Within LDA, monoclinic Hf$_6$C$_3$N$_2$O (space group C2/m, No. 12) (remark: doubtful: it includes the strain energy of another functional's geometry) is found to have a heat of formation of -1.80 eV atom⁻¹.
The point defect F$_{Cl}$ (next to 1 Au) in tetragonal Cs$_2$CuAuCl$_6$ (space group I4/mmm, No. 139) (sublattice concentration 1/18) was studied in vdW-DF3-opt2, where its substitutional energy equals -0.89 eV.
cubic Al$_4$TeS$_3$ (space group Pm$\bar{3}$m, No. 221) was studied in PET-OMat-S (machine-learned potential), where its bulk modulus K equals 69 GPa.
Within PET-OMat-S (machine-learned potential), orthorhombic La$_5$RuSn$_2$ (space group Pbam, No. 55) is found to have a G$_{VRH}$ of 20.75 GPa, a polycrystalline Young's modulus (Hill) of 53.95 GPa, a VRH Poisson's ratio of 0.300, a longitudinal sound speed in the polycrystalline material of 3.301 km s⁻¹, a transverse wave speed c$_T$ in a polycrystalline solid of 1.764 km s⁻¹ and an elastic-constant Debye temperature T$_D$ of 184.5 K.
Within r²SCAN-L, PdZn3 (space group I4/mmm) is found to have an electronic DOS in a window of about ±0.2 eV centered on the Fermi energy of 0.222 states/eV per atom and an average Fermi velocity of 10.60 10⁵ m/s.
The neutral point defect O$_{i}$ in tetragonal Zr$_2$TiGeO$_8$ (space group I$\bar{4}$, No. 82) (24-atom host supercell) was studied in HSE06, where its computed largest E$_g$ near the Fermi energy equals 4.822 eV and its computed gap between the highest occupied and lowest unoccupied levels equals 4.822 eV.
Within r²SCAN+SOC, the point defect Cu$_{Au}$ (site 1 of 2) in orthorhombic YAu$_3$ (space group Pmmn, No. 59) (sublattice concentration 1/24) (remark: doubtful: it includes the strain energy of another functional's geometry) is found to have a substitutional energy of 0.74 eV.
Within HSE06, the point defect C$_{P}$ (site 1 of 2) in tetragonal Al$_4$P$_2$AsSb (space group I$\bar{4}$, No. 82) (sublattice concentration 1/8) is found to have a computed largest E$_g$ near the Fermi energy of 1.638 eV and a computed gap between the highest occupied and lowest unoccupied levels of 0.000 eV.